Calculated properties

## CaSnF6 (calcium tin fluoride) (space group Fm-3m), at a pressure of 4 GPa
DFT (PBEsol) results
softest optical mode frequency at q = 0 (negative if unstable): -78.23 1/cm
average electronic part of the relative permittivity: 1.935
zero-frequency electronic refractive index (directional average): 1.391
birefringence (ne − no): 0.000

## ordered Cd0.25Zn0.75S (space group Amm2)
DFT (r2SCAN) results
static dielectric constant: 8.8

## Ga2In5P3As4 (space group R3m), cell parameters taken from In5Ga2P3Sb4
DFT (r2SCAN) results
mean NN distance: 2.644 angstrom
mean distance between the arsenic site and the 4 closest atoms: 2.694 angstrom

## K3O4F (space group I4/mmm)
hybrid DFT (HSE06) results
computed band gap: 0.00 eV

## K2AgF5 (potassium silver fluoride) (space group P4/mmm)
DFT (PBEsol) results
mean atomic volume: 18.1 Å3/atom

## LuCuO2 (lutetium copper oxide) (space group P63/mmc)
hybrid DFT (HSE06) results
computed band gap: 3.85 eV

## KNa2Hg3SbP (space group R3m)
DFT (r2SCAN) results
ΔHf: -0.10 eV atom⁻¹

## Sn3TiS4Se4 (space group P3m1)
HSE06+D3(BJ) results
ΔHf: -0.70 eV atom⁻¹

## CdHg5Se2Te4 (space group Cm)
DFT (LDA) results
remark: doubtful: it includes the strain energy of another functional's geometry
ΔHf: -0.18 eV atom⁻¹

## CsCoS2 (space group Immm), -2.4% uniaxial strain along [001]
DFT (PBEsol) results
softest optical mode frequency at q = 0 (negative if unstable): 29.70 1/cm

## ScGaN2 (space group R3m), on the lattice of ScAlN2
HSE06+BSE results
BSE refractive index at 589 nm: 2.546

## Ga3PAsSb (space group Cm), cell parameters taken from In3PAsSb
SevenNet-0 (machine-learned potential) results
remark: without LO-TO splitting
highest optical phonon frequency at Γ: 256 1/cm